[r²SCAN+rVV10] BBr5Y4 (space group C2/m): calculated band gap = 0.0 eV